First-principles data

Cu2AuY3 (P4/mmm)
functional: PBEsol
remark: without LO-TO splitting
highest optical phonon frequency at Γ: 166 1/cm

IrAl2 (C2/m)
functional: PBEsol
volume per atom: 14.4 A^3/atom

Ca2Ge4AsP3 (Pm)
functional: r2SCAN+rVV10
remark: without LO-TO splitting
highest optical phonon frequency at Γ: 310 1/cm

V4Ta2ZrHfGe4 (I4mm)
functional: LDA
volume per atom: 15.2 A^3/atom

Be2SSe (I-42d), at 12 GPa
functional: LDA (VWN)
calculated bandgap: 2.40 eV

PbB2SeS3 (C2)
functional: PBEsol
mean electronic dielectric constant ε_∞: 8.578
long-wavelength refractive index n_∞ averaged over polarisation directions: 2.929

KRbCs2F4 (P2/m)
functional: HSE06
ρ_calc: 3.962 g/cm³
average distance from each atom to its closest neighbor: 2.847 Å
length of lattice vector a: 7.091 Å
lattice parameter b: 4.095 Å
cell length c: 7.133 Å
conventional unit cell angle β: 109.3 deg

BiPtLaO6 (P312)
functional: LDA
volume per atom: 14.1 A^3/atom

Al2Ru3W (P4/mmm), +2% biaxial strain in (100), no Poisson relaxation
functional: PBEsol
lowest optical-branch frequency at the BZ center (negative for an imaginary mode): 100.6 1/cm

Sr3AsIBr2 (P4/mmm)
functional: r2SCAN
calculated bandgap: 1.64 eV

ordered Mg0.25Cd0.75S (P-43m)
functional: PBEsol
compression modulus: 60 GPa

Al2Ga3N3Sb2 (R3m)
functional: LDA
remark: doubtful: it includes the strain energy of another functional's geometry
formation energy: -0.49 eV atom⁻¹